Calculated properties

Within RPBE//rev-vdW-DF2, the Ru(10-15) surface with a cyclopentadienyl adlayer (1.69 nm² surface supercell) (remark: not checked against measurements) is found to have an E_f per adsorbate at 0.6 nm⁻² (average, referenced to CH4(g) and H2(g)) of 5.12 eV, an E_f per adsorbate at 1.2 nm⁻² (average, referenced to CH4(g) and H2(g)) of 5.17 eV, an E_f per adsorbate at 1.8 nm⁻² (average, referenced to CH4(g) and H2(g)) of 5.27 eV, an E_f per adsorbate at 2.4 nm⁻² (average, referenced to CH4(g) and H2(g)) of 5.33 eV, an E_f per adsorbate at 3.0 nm⁻² (average, referenced to CH4(g) and H2(g)) of 5.80 eV and an E_f per adsorbate at 3.5 nm⁻² (average, referenced to CH4(g) and H2(g)) of 6.21 eV.
A B atom (in BCl2; bonded to 2 Cl, and to F of the surface) of reacted BCl3 (split into BCl2F (with F from the slab, with no bond to the surface) and Cl (on Si)) on Si(100)-(2×1) with two F atoms per dimer, one at each end (areal coverage of 0.85 per square nanometer) was studied in PBEsol ΔSCF on r²SCAN+rVV10 geometries (remark: not checked against measurements; other products may be lower; less sure, as electrons probably drifted into a level that the hole pulls down), where its B 1s CLS relative to B coordinated to 3 Cl in an isolated BCl3 molecule equals -0.17 eV.
gaseous PbF2 (name: lead difluoride) was studied in ωB97M-V//ωB97X-D3(BJ), where its Pb(6p) character of the attached electron's orbital at the anion's equilibrium geometry equals 91 %, its F(2p) character of the attached electron's orbital at the anion's equilibrium geometry equals 6 % and its root-mean-square radius of the excess electron's orbital at the optimized anion geometry equals 2.2 Å.
the gas-phase reaction Mo(acac)3 → Mo(acac)2 + acac (acac: acetylacetonate) was studied in RPBE//PBE0-D3(BJ) (remark: not checked against measurements), where its Δ_rH(298 K) equals 333.2 kJ/mol.
Within LAK on r²SCAN geometries, an In atom (neighbours O at 2.09, 2.10, 2.22, 2.42 and 2.47 Å; nearest metal Zn at 3.14 Å; 2.26 Å from the defect) with the most spin in its sphere at an O vacancy (charge +1; the missing O was bonded to 1 In, 1 Ga and 1 Zn; nearest metals In at 2.3 Å, Zn at 2.3 Å, Ga at 2.6 Å, Zn at 3.2 Å and Ga at 3.6 Å) in non-crystalline In–Ga–Zn oxide with [In]:[Ga]:[Zn] = 1:3:2 (remark: not checked against measurements; a learned potential made the glass; it may ionize in a larger cell; the isotropic part lacks core polarization; this form is never the stable one in HSE06) is found to have an A_iso(¹¹⁵In) of 2190 MHz, a ¹¹⁵In hyperfine coupling tensor principal component (smallest in magnitude) of 2130 MHz, an intermediate-magnitude principal value of the ¹¹⁵In hyperfine tensor of 2133 MHz and a ¹¹⁵In HFCC (largest-magnitude principal component) of 2307 MHz.
Migration of the titanium interstitial in WN (Pm-3m, cubic) was studied in PBEsol on r²SCAN geometries (remark: not checked against measurements; a lower path may be missing), where its migration energy for three-dimensional diffusion equals 6.40 eV and its highest saddle-point energy along the Ti diffusion path relative to bulk Ti equals 3.58 eV.
an antiparallel bilayer of MgCl2 on H-MoTe2 in AbA BaC stacking (sites lettered from the bottom, anions in capitals, strained to a common lattice) was studied in rev-vdW-DF2 (remark: not checked against measurements; sensitive to the choice of valence shells), where its interlayer spacing d (between the facing atomic planes) equals 3.416 Å.
Pca2_1 ZrO2:(La,Y) with 3.12% La and 3.12% Y on the cation sublattice and 1.56% charge-compensating V_O on the O sublattice (cell relaxed to zero stress, single Zr30LaYO63 SQS, all units switched together via the tetragonal structure) was studied in LDA (remark: not checked against measurements), where its ferroelectric switching energy barrier equals 33.3 meV per formula unit, its end-point energy difference of the switching path (final minus initial) at fixed dopant arrangement equals 24.9 meV per formula unit and its P_sp (half the switching charge along c) equals 49.5 μC cm⁻².
Within r²SCAN on HSE06 geometries, the O_i defect in α-Al2O3 (R-3c, rhombohedral) (charge +2, spin 1, about C1 symmetry, nucleus: O with 4 Al at 1.91 to 2.18 Å and 1 O at 2.11 Å, 2.11 Å from the atom with the most spin) (remark: a lower, rearranged state exists; the ground state is unsure; in a test radical the isotropic part was over 25% off the all-electron value) is found to have a ¹⁷O Fermi contact term of -38.2 MHz and a ¹⁷O anisotropic hfi parameter (A∥ − a)/2 of -43.4 MHz.
polar orthorhombic ZrO2 (space group Pca2_1) with 3.12% of the cations replaced by In and 3.12% by Nb (unstressed, one Zr30InNbO64 special quasi-random structure, single-domain, long axis labelled 1, positive 3 along the polarization relative to the fluorite parent phase) was studied in LDA (remark: not checked against measurements), where its stress-form piezoelectric constant (e33) equals -1.78 C m⁻², its stress-form piezoelectric constant (e31) equals -1.38 C m⁻², its stress-form piezoelectric constant (e32) equals -1.73 C m⁻², its stress-form piezoelectric constant (e15) equals -0.20 C m⁻² and its stress-form piezoelectric constant (e24) equals 0.78 C m⁻².
A Zn atom (neighbours O at 1.87, 1.95 and 2.19 Å; H at 1.69 Å; nearest metal Ga at 2.91 Å; 1.69 Å from the defect) at an O vacancy holding one H (charge -1; as H on metal; the missing O was bonded to 1 Ga and 3 Zn; nearest metals Zn at 2.0 Å, Ga at 2.2 Å, Zn at 2.5 Å, Zn at 2.5 Å and Zn at 2.7 Å) in amorphous InGaZnO4 of low density (5.53 g/cm³) was studied in r²SCAN (remark: not checked against measurements; a learned potential made the glass; it may ionize in a larger cell; metals trap two of the electrons, and in HSE06 such forms are almost never as stable as charge +1; without the cell's charged background, about 0.2 eV higher per unit of positive charge; with the core hole its sign may differ), where its initial-state Zn 1s core-level shift (CLS) from the mean Zn binding energy in the defect-free film equals 0.83 eV and its change in the atom's initial-state Zn 1s binding energy on introducing the defect equals 0.39 eV.
LaCu2Sn2 (P4/nmm, tetragonal) (structure optimized with r2SCAN) was studied in r²SCAN with spin–orbit coupling, where its ballistic conductance per unit area across the (001) plane equals 0.314 ×10¹⁵ S/m², its ballistic conductance per unit area across the (100) plane equals 0.461 ×10¹⁵ S/m², its ballistic conductance per unit area across the (110) plane equals 0.446 ×10¹⁵ S/m², its ballistic conductance per unit area across the (101) plane equals 0.451 ×10¹⁵ S/m² and its ballistic conductance per unit area across the (111) plane equals 0.440 ×10¹⁵ S/m².
Within scalar-relativistic MP2, a single gas-phase pair of neutral Mn and Re atoms (pair energy minus the sum of the isolated-atom energies, lowest state found) (remark: not checked against measurements) is found to have an interatomic potential at 0.3 Å of 10310.7 eV and an interatomic potential at 0.35 Å of 6849.1 eV.
A full inhibitor layer of pyridine (bound by pyridine → C5H4N* + ½ H2) on bare Pt(111) slab (1.67 nm² slab cell, inhibitor loading 4.2 molecules/nm²) was studied in r²SCAN+rVV10, where its workfunction equals 2.72 eV.
An O atom (bonded to 4 In; 2.29 Å from the defect) at an O vacancy (charge +2; the missing O was bonded to 3 In and 1 Zn; nearest metals Zn at 1.9 Å, In at 2.3 Å, In at 2.4 Å, In at 2.6 Å and In at 3.4 Å) in non-crystalline In–Ga–Zn oxide with [In]:[Ga]:[Zn] = 3:1:2 was studied in r²SCAN (remark: not checked against measurements; a learned potential made the glass; includes a lasting rearrangement of the glass; without the cell's charged background, about 0.2 eV higher per unit of positive charge; with the core hole its sign may differ), where its initial-state O 1s core-level shift (CLS) from the mean O binding energy in the defect-free film equals 0.43 eV and its change in the atom's initial-state O 1s binding energy on introducing the defect equals 0.14 eV.
the reaction of adsorbed cyclo[CCCH2CH2CCHCH2CH] with adsorbed O to adsorbed cyclo[CCCH2CHCCHCH2CH] and OH on Ir(111) was studied in RPBE//rev-vdW-DF2 (remark: the barrier may be too low, as DFT didn't follow the whole path), where its activation energy E_a (reference: reactants adsorbed separately) equals 1.59 eV.
Within ωB97M-V//ωB97X-D3(BJ), the gas-phase dissociation TMDSO → CH3SiHOSiH(CH3)2 + CH3 (parent molecule: 1,1,3,3-tetramethyldisiloxane) (remark: not checked against measurements) is found to have a D_0 of 4.04 eV.
Within ωB97X-D3(BJ), gaseous In(CF3)⁻ (doublet, anion of: (trifluoromethyl)indium) is found to have a Hirshfeld charge on In of -0.43 e, a net Hirshfeld charge on the CF3 ligand of -0.57 e, an unpaired spin population on indium from Hirshfeld analysis of 0.92 and a trifluoromethyl ligand spin population (Hirshfeld analysis) of 0.07.
Within rev-vdW-DF2, SiH2F2 adsorbed on Si-terminated ZrSi2(021) (axes c < a < b) (remark: this method missed its lab check on binding energies) is found to have a ΔG_ads (harmonic approximation, 200 °C, 10 Pa) of 0.83 eV, a ΔG_ads (harmonic approximation, 300 °C, 10 Pa) of 1.06 eV and a ΔG_ads (harmonic approximation, 400 °C, 10 Pa) of 1.28 eV.
Within HSE06, the Cu_Zn-v_Zn associate in zincite (ZnO) (charge -2, spin 1/2, about Cs symmetry, nucleus: O with 1 Cu at 1.82 Å and 2 Zn at 1.88 Å, 1.82 Å from the atom with the most spin) is found to have a p-projected spin magnetization within the atom's PAW sphere of 0.093 electrons.
single Y adatom on a free-standing pristine 1T-PtSe2 monolayer (at the first-order saddle point of the penetration path) was studied in r²SCAN+rVV10, where its perpendicular distance from the mid-plane of the sheet equals 0.00 Å, its Y Bader charge equals 1.88 e, its d_min(Y–Pt) equals 2.68 Å, its d_min(Y–Se) equals 2.77 Å and its structural deformation energy of the sheet equals 6.43 eV.
an Cu atom dissolved interstitially in amorphous Zr2Al2O7 (charge 0 e, most stable site in each amorphous cell, cell-averaged) was studied in DD-PBE0 on r²SCAN geometries (remark: not checked against measurements; a learned potential made the glass; charge or spin leaves the guest in some cells; the glass settled further in some cells), where its solution energy relative to a free Cu atom equals -0.79 eV.
Within ωB97X-D3(BJ), the gas-phase silylation Pt(CH3)2(cod) + SiH4 → Pt(SiH3)(CH3)(cod) + CH4 (cod: 1,5-cyclooctadiene) is found to have a r(Pt–C) of the reacting bond in the first reactant of 2.06 Å, a Pt–C Mayer bond order in the first reactant (reacting bond) of 0.93, a Hirshfeld stockholder charge of the first reactant's platinum atom of 0.36 e, a r(H-Si) for the reacting bond of reactant 2 of 1.48 Å and a H–Si Mayer bond order in the second reactant (reacting bond) of 0.96.
Within PBE0-D3(BJ)//ωB97X-D3(BJ), gaseous ZrF4(py) (name: tetrafluoro(pyridine)zirconium) (remark: not checked against measurements) is found to have a vertical ionization energy of 10.55 eV, an adiabatic ionization potential (cation consists of loosely bound fragments) of 9.72 eV, an EA_vert of 0.49 eV, an EA (adiabatic) of 1.07 eV and a first VDE of the corresponding monoanion of 1.71 eV.